{"formula": "Si(111) with a single hydrogen atom chemisorbed on each first-layer silicon atom", "case": "etch step (*Si)SiH(OH)2 + HF(g) → *SiH + SiHF(OH)2(g) (HF breaking the last Si-Si back bond), 1.15 nm² cell", "xc": "HSE06-D3(BJ)//r2SCAN+rVV10 with a CCSD(T) cluster correction", "remark": "not checked against measurements", "adsorption energy before reaction (negative if bound) [eV]": -0.39, "reaction energy (from the separated reactants to the separated products) [eV]": -1.36, "reaction energy (from the separated reactants to the adsorbed products, before desorption) [eV]": -1.60, "desorption energy of the gaseous product [eV]": 0.25}
{"formula": "amorphous SiO2 with 1.4 free OH per nm²", "case": "etch step (*O)2SiF2 + Cl2(g) → (*O)SiClF2 + *OCl (Cl2 breaking the Si-O back bond; once the site has reacted with 1 HF), at the Si that starts bonded to F at 1.58, F at 1.58, O at 1.59 and O at 1.60 Å, whose 1.59 Å bond breaks, 1.45 nm² cell", "xc": "HSE06-D3(BJ)//r2SCAN+rVV10 with a ωB97M-V cluster correction", "remark": "not checked against measurements; one patch of a glass that a learned potential made; one site of one small amorphous model; the surface is metastable, as it has a lower form", "adsorption energy before reaction (negative if bound) [eV]": -0.39, "reaction energy (from the separated reactants to the product) [eV]": 1.21}